With DFT-PBE, we obtain for MgCdZr2Ni4In2 (space group Amm2, no. 38) (remark: doubtful: it includes the strain energy of another functional's geometry) a ΔH_mix relative to MgZrNi2In (Cmmm) and CdZrNi2In (Cmmm) of -1.266 meV/atom.